Computed values

Task: estimate the GGA-PBEsol result for MgB$_2$SiO$_6$ (R$\bar{3}$, No. 148).
Answer: heat of formation -2.7 eV/atom